intermetallic FeCoPtNi (#10)
functional: EAM (force field)
G_Hill: 49.27 GPa
Young's modulus E in the Hill approximation: 135.9 GPa
Poisson's ratio (Voigt–Reuss–Hill average): 0.379
longitudinal wave speed c_L in a polycrystal: 4.376 km s⁻¹
shear sound speed (polycrystalline): 1.931 km s⁻¹
elastic-constant Debye temperature T_D: 286.8 K

sodium lithium tungsten oxide NaLiWO4 (#82)
functional: PET-OMat-S (machine-learned potential)
G_Hill: 9.52 GPa
Young's modulus E in the Hill approximation: 25.64 GPa
elastic stiffness coefficient c11: 37.49 GPa
elastic stiffness coefficient c12: 21.09 GPa
elastic stiffness coefficient c13: 24.90 GPa
elastic stiffness coefficient c33: 34.35 GPa